First-principles data

crystal	symmetry	case	method	net moment [μB per atom]
orthorhombic Fe₃AlGe₂	Cmmm, orthorhombic	-	r²SCAN	1.0
tetragonal LuCoPO	P4/nmm, tetragonal	-0.75% isotropic strain within the (001) plane	DFT-LDA	0.1